Simulation summary

| Formula | Space group | Method | Result |
|---|---|---|---|
| C₂₂H₃₆CoN₆O₁₂ | P1̄, No. 2 | r2SCAN+rVV10 | DOS effective mass md* of the conduction band 13 m_0; effective density of states for electrons at T = 300 K 1.2e+21 cm^-3; energy difference from the first conduction band to the next with the same spin 0.21 eV; separation between the spin-up and spin-down conduction band minima 0.22 eV; mh* (DOS) 9.1 m_0; effective density of states for holes at T = 300 K 6.9e+20 cm^-3 |
| Sc₃BS₆ | Cmc2₁, No. 36 | r2SCAN | DOS effective mass md* of the conduction band 1.9 m_0; effective density of states for electrons at T = 300 K 6.8e+19 cm^-3; energy distance from the lowest conduction band to the next 0.40 eV; effective mass of a hole (m*h) 0.82 m_0; mh* (DOS) 2.3 m_0; effective density of states for holes at T = 300 K 8.6e+19 cm^-3 |
| CaN | C2/m, No. 12 | r2SCAN | DOS effective mass md* of the conduction band 2.4 m_0; effective density of states for electrons at T = 300 K 9.1e+19 cm^-3; energy difference from the first conduction band to the next with the same spin 0.37 eV; effective mass of a hole (m*h) 1.7 m_0; mh* (DOS) 2.4 m_0; effective density of states for holes at T = 300 K 9.6e+19 cm^-3 |
| BaMn(PO4)ClF | P21/c | r2SCAN+U | DOS effective mass md* of the conduction band 2.0 m_0; effective density of states for electrons at T = 300 K 6.9e+19 cm^-3; energy difference from the first conduction band to the next with the same spin 1.21 eV; effective mass of a hole (m*h) 3.7 m_0; mh* (DOS) 4.0 m_0; effective density of states for holes at T = 300 K 2e+20 cm^-3 |
| Cs2Bi2USe6 | C2/m | r2SCAN+rVV10 | DOS effective mass md* of the conduction band 14 m_0; effective density of states for electrons at T = 300 K 1.3e+21 cm^-3; energy difference from the first conduction band to the next with the same spin 0.00 eV; effective mass of a hole (m*h) 28 m_0; mh* (DOS) 13 m_0; effective density of states for holes at T = 300 K 1.2e+21 cm^-3 |
| C₁₇H₁₃ClN₄O | P1̄, No. 2 | r2SCAN+rVV10 | DOS effective mass md* of the conduction band 7.5 m_0; effective density of states for electrons at T = 300 K 5.1e+20 cm^-3; energy distance from the lowest conduction band to the next 0.15 eV; effective mass of a hole (m*h) 6.0 m_0; mh* (DOS) 5.8 m_0; effective density of states for holes at T = 300 K 3.5e+20 cm^-3 |
| K₂Cu₂US₄ | C2/m, No. 12 | r2SCAN | DOS effective mass md* of the conduction band 11 m_0; effective density of states for electrons at T = 300 K 9.7e+20 cm^-3; energy difference from the first conduction band to the next with the same spin 0.15 eV; effective mass of a hole (m*h) 1.9 m_0; mh* (DOS) 5.3 m_0; effective density of states for holes at T = 300 K 3e+20 cm^-3 |
| BaSrHfSnO6 | F-43m | r2SCAN | DOS effective mass md* of the conduction band 0.37 m_0; effective density of states for electrons at T = 300 K 5.6e+18 cm^-3; energy distance from the lowest conduction band to the next 0.65 eV; effective mass of a hole (m*h) 2.0 m_0; mh* (DOS) 6.2 m_0; effective density of states for holes at T = 300 K 3.9e+20 cm^-3 |
| C₁₀H₁₂Cl₂CuN₄O₂ | P1̄, No. 2 | r2SCAN+rVV10 | DOS effective mass md* of the conduction band 17 m_0; effective density of states for electrons at T = 300 K 1.7e+21 cm^-3; energy difference from the first conduction band to the next with the same spin 0.95 eV; effective mass of a hole (m*h) 18 m_0; mh* (DOS) 8.5 m_0; effective density of states for holes at T = 300 K 6.3e+20 cm^-3 |
| CaY2S4 | Cmcm | r2SCAN | DOS effective mass md* of the conduction band 0.78 m_0; effective density of states for electrons at T = 300 K 1.7e+19 cm^-3; energy distance from the lowest conduction band to the next 0.02 eV; effective mass of a hole (m*h) 0.91 m_0; mh* (DOS) 1.4 m_0; effective density of states for holes at T = 300 K 4.3e+19 cm^-3 |
| Cs₃InS₃ | C2/m, No. 12 | r2SCAN+rVV10 | DOS effective mass md* of the conduction band 0.36 m_0; effective density of states for electrons at T = 300 K 5.5e+18 cm^-3; energy distance from the lowest conduction band to the next 0.90 eV; effective mass of a hole (m*h) 7.9 m_0; mh* (DOS) 7.4 m_0; effective density of states for holes at T = 300 K 5e+20 cm^-3 |
| MgTe | P6₃/m, No. 176 | r2SCAN+rVV10 | DOS effective mass md* of the conduction band 0.27 m_0; effective density of states for electrons at T = 300 K 3.6e+18 cm^-3; energy distance from the lowest conduction band to the next 0.05 eV; effective mass of a hole (m*h) 1.3 m_0; mh* (DOS) 1.8 m_0; effective density of states for holes at T = 300 K 6e+19 cm^-3 |
| Ba₂CaUO₆ | P2₁/c, No. 14 | r2SCAN | DOS effective mass md* of the conduction band 46 m_0; effective density of states for electrons at T = 300 K 8e+21 cm^-3; energy distance from the lowest conduction band to the next 0.00 eV; effective mass of a hole (m*h) 3.0 m_0; mh* (DOS) 8.2 m_0; effective density of states for holes at T = 300 K 5.9e+20 cm^-3 |
| Rb₅InPb₈ | R3̄m, No. 166 | r2SCAN | DOS effective mass md* of the conduction band 0.82 m_0; effective density of states for electrons at T = 300 K 1.9e+19 cm^-3; energy distance from the lowest conduction band to the next 0.07 eV; effective mass of a hole (m*h) 0.21 m_0; mh* (DOS) 0.79 m_0; effective density of states for holes at T = 300 K 1.8e+19 cm^-3 |
| LiPaPd₂As₂ | P3̄m1, No. 164 | r2SCAN | DOS effective mass md* of the conduction band 4.2 m_0; effective density of states for electrons at T = 300 K 2.1e+20 cm^-3; energy distance from the lowest conduction band to the next 0.16 eV; effective mass of a hole (m*h) 1.6 m_0; mh* (DOS) 3.7 m_0; effective density of states for holes at T = 300 K 1.8e+20 cm^-3 |
| ordered Rb₀.₅K₀.₅F₃ | C2/m, No. 12 | r2SCAN | DOS effective mass md* of the conduction band 5.9 m_0; effective density of states for electrons at T = 300 K 3.6e+20 cm^-3; energy difference from the first conduction band to the next with the same spin 0.00 eV; separation between the spin-up and spin-down conduction band minima 0.38 eV; effective mass of a hole (m*h) 0.29 m_0; mh* (DOS) 6.8 m_0 |
| CaPbSe₂ | P4/mmm, No. 123 | r2SCAN+rVV10 | DOS effective mass md* of the conduction band 0.32 m_0; effective density of states for electrons at T = 300 K 4.5e+18 cm^-3; energy distance from the lowest conduction band to the next 0.31 eV; effective mass of a hole (m*h) 0.15 m_0; mh* (DOS) 0.22 m_0; effective density of states for holes at T = 300 K 2.6e+18 cm^-3 |
| Tl₂TmYSe₄ | P2/m, No. 10 | r2SCAN+rVV10 | DOS effective mass md* of the conduction band 1.6 m_0; effective density of states for electrons at T = 300 K 5.2e+19 cm^-3; energy distance from the lowest conduction band to the next 0.01 eV; effective mass of a hole (m*h) 0.28 m_0; mh* (DOS) 0.31 m_0; effective density of states for holes at T = 300 K 4.4e+18 cm^-3 |
| VP₂O₇ | P2₁/c, No. 14 | r2SCAN+U | DOS effective mass md* of the conduction band 1.6 m_0; effective density of states for electrons at T = 300 K 4.9e+19 cm^-3; energy difference from the first conduction band to the next with the same spin 0.02 eV; separation between the spin-up and spin-down conduction band minima 0.80 eV; effective mass of a hole (m*h) 5.0 m_0; mh* (DOS) 3.8 m_0 |
| La2O2(CO3) | Cmcm | r2SCAN | DOS effective mass md* of the conduction band 2.5 m_0; effective density of states for electrons at T = 300 K 1e+20 cm^-3; energy distance from the lowest conduction band to the next 0.00 eV; effective mass of a hole (m*h) 1.9 m_0; mh* (DOS) 3.1 m_0; effective density of states for holes at T = 300 K 1.3e+20 cm^-3 |
| Hg₃Sb₂Br₂ | P1̄, No. 2 | r2SCAN+rVV10 | DOS effective mass md* of the conduction band 0.45 m_0; effective density of states for electrons at T = 300 K 7.5e+18 cm^-3; energy distance from the lowest conduction band to the next 0.89 eV; effective mass of a hole (m*h) 0.17 m_0; mh* (DOS) 0.89 m_0; effective density of states for holes at T = 300 K 2.1e+19 cm^-3 |
| SrAl2As2 | P63/mmc | r2SCAN | DOS effective mass md* of the conduction band 1.3 m_0; effective density of states for electrons at T = 300 K 3.5e+19 cm^-3; energy distance from the lowest conduction band to the next 0.00 eV; effective mass of a hole (m*h) 0.22 m_0; mh* (DOS) 0.29 m_0; effective density of states for holes at T = 300 K 4e+18 cm^-3 |
| Cu2ICl | I-42d | r2SCAN | DOS effective mass md* of the conduction band 0.23 m_0; effective density of states for electrons at T = 300 K 2.7e+18 cm^-3; energy distance from the lowest conduction band to the next 1.88 eV; effective mass of a hole (m*h) 1.4 m_0; mh* (DOS) 3.4 m_0; effective density of states for holes at T = 300 K 1.6e+20 cm^-3 |
| FrNaCdSe₂ | I4̄m2, No. 119 | r2SCAN+rVV10 | DOS effective mass md* of the conduction band 0.19 m_0; effective density of states for electrons at T = 300 K 2.1e+18 cm^-3; energy distance from the lowest conduction band to the next 1.95 eV; effective mass of a hole (m*h) 1.2 m_0; mh* (DOS) 1.4 m_0; effective density of states for holes at T = 300 K 4.3e+19 cm^-3 |